Simulation summary

formula & space group & system & method & remark & result \\
\hline
LaYH$_2$O$_4$ & Pm & - & DFT (r2SCAN) & - & hole effective mass m$_h$* harmonically averaged over directions 2.214 m0 \\
Sn3GeSi2N8 & Pm & +3% biaxial strain in the (001) plane, other dimensions held & DFT (PBEsol) & doubtful & hole effective mass m$_h$* harmonically averaged over directions 1.472 m0; E(ε) − E(0) 21.33 meV/atom \\
Sr$_2$PbSnO$_6$ & I4/m & - & DFT (PBEsol) & doubtful & hole effective mass m$_h$* harmonically averaged over directions 2.481 m0 \\
CdZn$_3$Te$_4$ & Cm & (001) plane strained biaxially by -2.25% & GLLB-SC & - & hole effective mass m$_h$* harmonically averaged over directions 0.223 m0 \\
ReO3-type AlF$_3$ & - & (001) plane strained biaxially by +2% & DFT (PBEsol) & doubtful & hole effective mass m$_h$* harmonically averaged over directions 2.343 m0 \\
Pb3Zn3TeS2Se3 & P31m & - & DFT (LDA) & - & hole effective mass m$_h$* harmonically averaged over directions 0.645 m0 \\
Ba$_2$CaWO$_6$ & I4/m & -4.5% (110) biaxial strain, out-of-plane dimension fixed & DFT (PBEsol) & doubtful & hole effective mass m$_h$* harmonically averaged over directions 2.593 m0 \\
GaAl$_2$N$_3$ & C222 & (100) plane strained biaxially by +1% & DFT (r2SCAN) & - & hole effective mass m$_h$* harmonically averaged over directions 0.634 m0; E(ε) − E(0) 1.950 meV/atom; mean in-plane stress (negative in compression) 2.882 GPa \\
tetragonal TiCuKN2 & P-4m2, #115 & +1% biaxial strain in the (001) plane, other dimensions held & DFT (LDA) & - & hole effective mass m$_h$* harmonically averaged over directions 1.328 m0 \\
LaY$_5$O$_9$ & Cm & (001) plane strained biaxially by +1.6% & DFT (LDA) & doubtful & hole effective mass m$_h$* harmonically averaged over directions 4.996 m0 \\
GeHf$_3$O$_8$ & P312 & - & DFT (PBE) & doubtful & hole effective mass m$_h$* harmonically averaged over directions 2.892 m0 \\
Be$_4$I$_5$Br$_3$ & P1 & - & DFT (LDA) & - & hole effective mass m$_h$* harmonically averaged over directions 3.239 m0 \\
NaLaHf$_2$O$_6$ & I$\bar{4}$2m & - & mBJ & - & hole effective mass m$_h$* harmonically averaged over directions 1.583 m0 \\
MoCrO$_6$ & Amm2 & (001) plane strained biaxially by +3.6% & DFT (PBEsol) & - & hole effective mass m$_h$* harmonically averaged over directions 1.571 m0; E(ε) − E(0) 19.56 meV/atom; mean in-plane stress (negative in compression) 6.586 GPa \\
monoclinic HfO$_2$ & P2$_1$/c & [010] axis strained by +2.4%, remaining dimensions unchanged & DFT (PBE) & - & hole effective mass m$_h$* harmonically averaged over directions 2.685 m0; stress along the uniaxial loading direction (positive for tension) 8.520 GPa \\
TaNb$_2$PO$_{10}$ & P$\bar{4}$ & - & DFT (PBE) & doubtful & hole effective mass m$_h$* harmonically averaged over directions 2.068 m0 \\
NaLuS$_2$ & R$\bar{3}$m & [1$\bar{1}$00]–[11$\bar{2}$0] shear strain: +3.6% & DFT (LDA) & - & hole effective mass m$_h$* harmonically averaged over directions 0.487 m0; E(ε) − E(0) 3.951 meV/atom; shear stress τ 1.732 GPa \\
SrHfTa$_2$O$_8$ & Cm & +1.5% (001) biaxial strain, out-of-plane dimension fixed & DFT (PBEsol) & doubtful & hole effective mass m$_h$* harmonically averaged over directions 2.857 m0 \\
Cd$_3$Zn$_2$S$_3$Se$_2$ & R3m & [1$\bar{1}$00] axis strained by -4.5%, remaining dimensions unchanged & DFT (LDA) & - & hole effective mass m$_h$* harmonically averaged over directions 0.262 m0 \\
In2GaAlO6 & P-6m2 & -1.5% biaxial strain in the (0001) plane & WC & doubtful & hole effective mass m$_h$* harmonically averaged over directions 1.989 m0 \\
Zr$_3$Se$_2$S$_4$ & P$\bar{1}$ & (001) plane strained biaxially by +1% & DFT (PBEsol) & - & hole effective mass m$_h$* harmonically averaged over directions 0.677 m0 \\
Si2GeN4 & P21/m & +1% uniaxial strain along [010] & DFT (PBE) & - & hole effective mass m$_h$* harmonically averaged over directions 1.064 m0 \\
YSc$_3$In$_3$N$_7$ & I4mm & [110]–[001] shear strain: +1.8% & DFT (PBE) & doubtful: the gap is so narrow that the bands may be inverted & hole effective mass m$_h$* harmonically averaged over directions 0.367 m0 \\
Ag2ScAlO4 & P-3m1 & - & DFT (r2SCAN) & - & hole effective mass m$_h$* harmonically averaged over directions 0.810 m0; G$_{Hill}$ 46.02 GPa; Hill-averaged Young's modulus 125.3 GPa; C11 238.3 GPa; C12 84.53 GPa \\